Computed values

Calculations on ordered CuI<sub>0.25</sub>Cl<sub>0.75</sub> (space group P-43m) with GGA-PBEsol (remark: doubtful) yield a static refractive index n(0) averaged over directions of 2.509.